Calculated properties

Task: estimate the rev-vdW-DF2//r2SCAN+rVV10 result for the etch step (*Si)(*SiH)2SiH + F2(g) → (*Si)(*SiH)2SiF + HF(g) (F2 replacing H) on Si(110), with one H on each top Si atom (1.25 nm² cell) (remark: not checked against measurements; the molecule's second half may instead land elsewhere or escape).
Answer: energy of the adsorbed products relative to the separated reactants -6.51 eV and energy required to desorb the volatile reaction product 0.11 eV

Q: What does optB88-vdW//rev-vdW-DF2 give for the elementary step Rh(cyclo[C(CH2)CHCHCHCH])(CHD)* → Rh(CHD)* + cyclo[C(CH2)CHCHCHCH]* over Rh(100) (chd: 1,3-cyclohexadiene) (remark: this method puts whole depositions too far uphill; an adsorbate's ring lies on the surface, and has nearly left its metal)?
A: The Δ_rE for separately adsorbed species is -0.15 eV.

Q: What does PBE0-D3(BJ) on r2SCAN+rVV10 geometries give for the reaction Si-Si + H2S → Si-SH + H-Si of one molecule with one Si-Si bond in a-SiC:H with 42 at.% H (modeled as Si40C44H60) (single representative site, bond length 2.39 Å, nearest neighbors 1 H, 2 C and 1 Si for the attacked Si and 2 C and 2 Si for the leaving Si, whose other bonds lie at 95°, 115° and 130° to the breaking bond) (remark: the same calculation in r2SCAN+rVV10 missed its lab check on reaction energies; the glass is a bond-switching model)?
A: The ΔE_r with respect to the isolated gas molecule and the empty glass host (exothermic if < 0) is 1.10 eV.

Q: What does rev-vdW-DF2 give for CH3CH2CH3(ads) → CH3CHCH3(ads) + H(ads) on NiSi(010) (Ni/Si termination, b < a < c) (remark: not checked against measurements)?
A: The Δ_rE for separately adsorbed species is -0.52 eV.

Task: estimate the rev-vdW-DF2 result for the Ir(100) surface reaction cyclo[C(CH2CO)CHCHCHCH](ad) → cyclo[C(CH2)CHCHCHCH](ad) + CO(ad) (remark: not checked against measurements).
Answer: Δ_rE for separately adsorbed species -0.99 eV

Q: What does rev-vdW-DF2 give for RuF* + H* → Ru* + HF* over the Al/Ru-terminated RuAl (110) surface (remark: this method puts whole depositions too far uphill)?
A: The Δ_rE for separately adsorbed species is 1.49 eV.

Q: What does rev-vdW-DF2 give for the surface reaction Al(C2H5)2Cl_ads → Al(C2H5)Cl_ads + C2H5_ads on NiAl(100), Al termination (remark: this method puts whole depositions too far uphill)?
A: The Δ_rE for separately adsorbed species is -0.53 eV.

Task: estimate the RPBE//r2SCAN+rVV10 result for the reaction O-AlMe2* + glycol → O-AlMe(OCH2CH2OH)* + CH4 (co-reactant's ligand exchange; following O-H* + AlMe3 → O-AlMe2* + CH4; the grafted Al is bonded to one O and one OH of the surface) on (101)-oriented alpha-cristobalite SiO2 with a silanol number of 4.9 OH/nm2 (all single silanols) (lateral cell size 1.63 nm²) (remark: not checked against measurements).
Answer: reaction energy from separated reactants to separated products -1.07 eV, ΔE_rxn (separated reactants → separated products, best site found) -1.85 eV, ΔE (separated reactants → adsorbed products, before desorption) -1.00 eV and ΔE for desorption of the volatile product -0.07 eV

Task: estimate the optB88-vdW//rev-vdW-DF2 result for the reaction HCOOH* → CHOH* + O* on Ru(10-15) precovered with 1.2 DMPD per nm² (1.69 nm² cell, dmpd: 2,4-dimethylpentadienyl) (remark: not checked against measurements).
Answer: Δ_rE for separately adsorbed species -0.68 eV

Task: estimate the optB88-vdW//rev-vdW-DF2 result for CH3CH2I* → CH3CHI* + H* on Mo(110) precovered with 8.9 Cl/nm² (lateral cell area: 1.12 nm²) (remark: not checked against measurements; the layer rearranges into a higher form than its reference, and a lower one may exist).
Answer: Δ_rE for separately adsorbed species 1.56 eV

Q: What does rev-vdW-DF2//r2SCAN+rVV10 give for the etch step (*N)2(*NH)SiF + HF(g) + NH3(g) → (*N)(*NH)SiF2 + *NH + NH3(g) (HF breaking the Si-N back bond (to *N), with NH3 as the proton's relay) on amorphous Si3N4 with 4.3 NH2 and 4.3 NH per nm² (at the Si that starts bonded to F at 1.61, N at 1.70, N at 1.78 and N at 1.82 Å, whose 1.78 Å bond breaks, 1.16 nm² cell) (remark: not checked against measurements; its edge-sharing tetrahedra may be unusually reactive; one patch of a glass that a learned potential made; one site of one small amorphous model; other bonds change too; the surface is metastable, as it has a lower form)?
A: The reaction energy from separated reactants to separated products is -1.10 eV and the energy of the adsorbed products relative to the separated reactants is -1.32 eV.

Q: What does PBE0-D3(BJ) on r2SCAN+rVV10 geometries give for the reaction B-N + HBr → B-Br + H-N of one molecule with one B-N bond in sp²-bonded amorphous phase of BN (one scissile bond of 1.48 Å chosen for a low-energy product, 3 N around the attacked B, 3 B around the leaving N at 102° and 143° to the scissile bond) (remark: the same calculation in r2SCAN+rVV10 missed its lab check on reaction energies; the glass is a bond-switching model; other bonds change too; the molecule splits at another bond first)?
A: The ΔE_r with respect to the isolated gas molecule and the empty glass host (exothermic if < 0) is -2.15 eV.

Q: What does r2SCAN on r2SCAN+rVV10 geometries give for the reaction Si-CH3 + CH3OH → Si-OCH3 + CH4 of one molecule with one Si-CH3 bond in organosilicate glass (SiCOH) with one methyl group to each Si (modelled as Si22C22O33H66) (at one 1.84 Å bond picked as typical, with the attacked Si bonded to 3 O and 1 C, and the leaving C to 3 H and 1 Si at angles of 110°, 111° and 113° to the bond) (remark: the same calculation in r2SCAN+rVV10 missed its lab check on reaction energies; the glass is a bond-switching model)?
A: The reaction energy E_rxn (w.r.t. the isolated molecule and bare glass, by-product outgassed, negative if downhill) is -1.20 eV.

Q: What does RPBE//rev-vdW-DF2 give for transfer of one H atom from adsorbed cyclo[C(CH2CH3)CH2CH2CH2CH2] to the surface, giving cyclo[C(CH2CH3)CH2CH2CH2CH]*, on the aluminum-terminated (10-11) facet of Ni2Al3 (remark: not checked against measurements)?
A: The Δ_rE for separately adsorbed species is -0.24 eV.

Task: estimate the HSE06-D3(BJ)//r2SCAN+rVV10 result for the etch step (*Ge)2GeF2 + H(g) → (*Ge)GeHF2 + *Ge• (H• breaking the Ge-Ge back bond; once the site has reacted with 1 F2) on Ge(100)-(2×1), with one F on each dimer atom (1.28 nm² cell) (remark: not checked against measurements).
Answer: reaction energy ΔE_r (product relative to isolated reactants) -1.25 eV and reaction energy at the most favourable site found (product relative to separated reactants) -1.31 eV

Q: What does rev-vdW-DF2 on r2SCAN+rVV10 geometries give for the reaction Si-O + H2 → Si-H + H-O of one molecule with one Si-O bond in a-Al2SiO5 (for cleavage of an individual 1.57 Å Si–O bond chosen for a low-lying transition state, target Si bearing 4 O, departing O shared by 1 Si and 1 Al, bridging angle 147°) (remark: the same calculation in r2SCAN+rVV10 missed its lab check on reaction energies; a learned potential made the glass; the search is unsure in glasses with a metal; the attacked bond doesn't fully break)?
A: The ΔE_r with respect to the isolated gas molecule and the empty glass host (exothermic if < 0) is 0.80 eV.

Task: estimate the RPBE//rev-vdW-DF2 result for PFO(a) → PO(a) + F(a) on the Pt(111) facet (remark: not checked against measurements).
Answer: Δ_rE for separately adsorbed species 0.69 eV

Task: estimate the r2SCAN+rVV10//rev-vdW-DF2 result for the reaction Zr(CH3)CpCl2* + H* → ZrCpCl2* + CH4* on Al-terminated D023-ZrAl3(110) (remark: this method puts whole depositions too far uphill).
Answer: Δ_rE for separately adsorbed species -0.58 eV

Q: What does rev-vdW-DF2 give for the reaction Al(N(CH3)2)I2* → Al(N(CH3)2)I* + I* on Al/Cu-terminated η2-CuAl(001) (axes b < c < a) (remark: this method puts whole depositions too far uphill)?
A: The Δ_rE for separately adsorbed species is -0.17 eV.

Task: estimate the rev-vdW-DF2 result for the reaction SiH3CH3* → CH3* + SiH3* on Si-terminated tetragonal WSi2(112) precovered with 4.8 CH3 per nm² (lateral cell area: 1.24 nm²) (remark: not checked against measurements).
Answer: Δ_rE for separately adsorbed species 0.77 eV

Task: estimate the r2SCAN+rVV10//rev-vdW-DF2 result for the reaction cyclo[CH2CH2CH2CHCH2CH2CHCH]* → cod* + H* on Al/Cu-terminated θ-CuAl2(101) (cod: 1,5-cyclooctadiene) (remark: not checked against measurements).
Answer: Δ_rE for separately adsorbed species 0.69 eV

Q: What does optB88-vdW//rev-vdW-DF2 give for bromine loss from adsorbed MoOBr2 (MoOBr2* → MoOBr* + Br*) on the Mo/Si-terminated (110) slab of tetragonal MoSi2 (remark: this method puts whole depositions too far uphill)?
A: The Δ_rE for separately adsorbed species is 0.19 eV.

Task: estimate the r2SCAN on r2SCAN+rVV10 geometries result for the reaction Si-O + NH3 → Si-NH2 + H-O of one molecule with one Si-O bond in amorphous Zn2SiO4 (mean over 3 typical bonds) (remark: the same calculation in r2SCAN+rVV10 missed its lab check on reaction energies; a learned potential made the glass; the search is unsure in glasses with a metal; at some sites the attacked bond doesn't fully break).
Answer: ΔE_r with respect to the isolated gas molecule and the empty glass host (exothermic if < 0) 1.62 eV

Q: What does r2SCAN on r2SCAN+rVV10 geometries give for the reaction Sn-O + HCl → Sn-Cl + H-O of one molecule with one Sn-O bond in a-SnO2 (scission of a representative 2.05 Å bond, with 6 O around the attacked tin and 3 Sn around the leaving oxygen, whose other bonds lie 102° and 130° from it) (remark: the same calculation in r2SCAN+rVV10 missed its lab check on reaction energies; a learned potential made the glass; other bonds change too; the search is unsure in glasses with a metal; the molecule falls apart with no barrier; includes a lasting rearrangement of the glass)?
A: The ΔE_r with respect to the isolated gas molecule and the empty glass host (exothermic if < 0) is 2.46 eV.

Q: What does optB88-vdW//rev-vdW-DF2 give for the reaction NiCl2* + B* → NiCl* + BCl* on Ni(111) (remark: this method puts whole depositions too far uphill)?
A: The Δ_rE for separately adsorbed species is -0.37 eV.

Q: What does optB88-vdW//rev-vdW-DF2 give for cyclo[C(CH3)(NCH3)N(CH3)SiH]* + * → cyclo[C(CH3)(NCH3)N(CH3)Si]* + H* over Co(0001) (remark: not checked against measurements)?
A: The Δ_rE for separately adsorbed species is -0.40 eV.

Task: estimate the rev-vdW-DF2 result for the decomposition of chemisorbed or physisorbed CH3 to surface-bound CH2 and H on Co/Si-terminated CoSi2(110) (remark: not checked against measurements).
Answer: Δ_rE for separately adsorbed species -0.05 eV

Q: What does optB88-vdW//rev-vdW-DF2 give for the decomposition of surface-bound SiClF to surface-bound SiF and Cl on Si-terminated ZrSi2(021) (c < a < b) (remark: not checked against measurements)?
A: The Δ_rE for separately adsorbed species is -0.66 eV.

Task: estimate the RPBE//rev-vdW-DF2 result for the reaction Ti(cyclo[CCHCHCHCH])(CH3)2(Cp)* → Ti(CH3)2(Cp)* + cyclo[CCHCHCHCH]* on Si/Ti-terminated C54-TiSi2(131) (axes a < b < c) (remark: this method puts whole depositions too far uphill; an adsorbate's ring lies on the surface, and has nearly left its metal).
Answer: Δ_rE for separately adsorbed species -1.85 eV

Q: What does rev-vdW-DF2//r2SCAN+rVV10 give for the etch step *AlBr + HBr(g) → *AlBr-Br + H (on 1 N), where Br is shared with Al (HBr splitting its H-Br bond; once the site has reacted with 1 HBr) on clean AlN(10-10) surface (0.93 nm² slab model) (remark: not checked against measurements; other bonds change too; the product isn't quite the equation's)?
A: The reaction energy ΔE_r (product relative to isolated reactants) is -2.91 eV.